Crystal, System, Method, Remark, Result
amorphous SiO2 with 1.4 free OH per nm², "etch step (*O)2SiF2 + HF(g) + NH3(g) → (*O)SiF3 + *OH + NH3(g) (HF breaking the Si-O back bond, with NH3 as the proton's relay; once the site has reacted with 1 HF), at the Si that starts bonded to F at 1.58, F at 1.58, O at 1.59 and O at 1.60 Å, whose 1.60 Å bond breaks, 1.45 nm² cell", HSE06-D3(BJ)//r2SCAN+rVV10, "one patch of a glass that a learned potential made; one site of one small amorphous model; the surface is metastable, as it has a lower form", "calculated gap between the highest occupied and lowest unoccupied levels of the thin slab before reaction, including surface states 7.01 eV; highest occupied level of the slab relative to the vacuum level before reaction -9.08 eV; slab LUMO energy vs. vacuum before the reaction step -2.07 eV; calculated thin-slab band gap including surface states after the reaction step and removal of any gaseous product 7.09 eV; vacuum-referenced energy of the slab's highest occupied state after reaction and desorption of any volatile product -9.08 eV; position of the slab's lowest empty electronic level after the step and loss of any gaseous product (vacuum level set to zero) -1.99 eV"
hydrogen-terminated silicon (111) with one Si-H bond per top-layer atom, "etch step Br2(g) → Br (on a further Si) + Br (on a further Si), with the surface's Si-Si parted, and Si-H formed (the first reaction of Br2 near the Ge-Si back bond of (*Si)GeBr3), 1.15 nm² surface cell", HSE06-D3(BJ)//r2SCAN+rVV10, "its k-points omit Γ, so the gap may be too wide", "calculated gap between the highest occupied and lowest unoccupied levels of the thin slab before reaction, including surface states 1.85 eV; highest occupied level of the slab relative to the vacuum level before reaction -5.91 eV; slab LUMO energy vs. vacuum before the reaction step -4.06 eV; calculated thin-slab band gap including surface states at the transition state 1.43 eV; calculated thin-slab band gap including surface states with the products adsorbed 1.77 eV"
β-Si3N4(0001) slab capped with 6.0 NH2/nm² and 6.0 NH/nm², "etch step (*N)2(*NH)Si(CF3) + HF(g) + H2O(g) → (*N)2SiF(CF3) + *NH2 + H2O(g) (HF breaking the Si-N back bond (to *NH), with H2O as the proton's relay), 1.50 nm² surface cell", HSE06-D3(BJ)//r2SCAN+rVV10, the path runs on past a lower adduct, calculated thin-slab band gap including surface states after the reaction step and removal of any gaseous product 4.49 eV; vacuum-referenced energy of the slab's highest occupied state after reaction and desorption of any volatile product -5.38 eV; position of the slab's lowest empty electronic level after the step and loss of any gaseous product (vacuum level set to zero) -0.88 eV